HSE06 on r²SCAN+rVV10 geometries predicts that a free-standing (100) film of 7 cation layers cut from antipolar orthorhombic (Pbca) ZrO2 (indexed on a 10.1 × 5.3 × 5.1 Å cell, bare) (remark: not checked against measurements; the k-mesh can miss a band edge) has an electron affinity (from the bulk band edge, face with the higher vacuum level) of 3.07 eV and an electron affinity (from the bulk band edge, face with the lower vacuum level) of 2.97 eV.